We ran r2SCAN+rVV10 on the reaction Hf(NMe2)4 → C8H23HfN4* + H* (by C-H scission; Hf(NMe2)4 = tetrakis(dimethylamido)hafnium) at a full inhibitor layer of 1,3-diisopropylimidazol-2-ylidene (bound by IiPr → IiPr*; 1.3 per nm²), less one molecule per cell, on bare Cu(111) (1.48 nm² cell) (remark: an unconfirmed saddle) and found that its reacting C-H distance at the transition state is 1.67 Å, its reacting H-Cu distance at the transition state is 1.79 Å and its reacting C-Cu distance at the transition state is 2.86 Å.

We ran transition-state theory on optB88-vdW//r2SCAN+rVV10 on (1,3-cyclohexadiene)(p-cymene)ruthenium adsorbed on a full inhibitor layer of aniline (bound by aniline → C6H6N* + ½ H2; 4.5 per nm²) on clean TiN(100) (1.78 nm² cell, gas at 10 Pa) (remark: not checked against measurements; with estimated vibrations) and found that its log10 of the equilibrium fractional coverage by the intact molecule, ignoring reactions (250 °C) is -7.9.

We ran transition-state theory on rev-vdW-DF2//r2SCAN+rVV10 on the reaction Hf(NMe2)4 → C8H23HfN4* + H* (by C-H scission, on the surface's metal atoms; Hf(NMe2)4 = tetrakis(dimethylamido)hafnium) at a full inhibitor layer of aniline (bound by aniline → C6H6N* + ½ H2; 3.5 per nm²), less one molecule per cell, on W(110), with half a layer of O in threefold hollows (2×1) (1.70 nm² cell, gas at 10 Pa) (remark: not checked against measurements; a product has no bond to the surface, and might desorb; with estimated vibrations) and found that its log10 of the reverse rate constant in s⁻¹ (250 °C) is 11.3.

We ran r2SCAN+rVV10 on the reaction AlH3(NMe3) → AlH2(NMe3)* + H* (AlH3(NMe3) = trihydrido(trimethylamine)aluminium) at a full inhibitor layer of butanethiol (bound by BuSH → C4H9S* + ½ H2; 5.7 per nm²) on bare Ru(0001) (1.57 nm² cell) (remark: not checked against measurements; from a constrained structure, not a true saddle; other bonds change too; the inhibitors move aside, over an unknown barrier; the top may be a constrained point on the way into the layer) and found that its transition-state energy (relative to the separated reactants) is 1.88 eV and its shift of the transition-state energy by the inhibitor (inhibited less uninhibited surface, each at its best site) is 6.46 eV.